Calculated properties

- ZnMo2 [P-3m1]: r2SCAN+D3(BJ) cell volume per atom 14.9 A^3/atom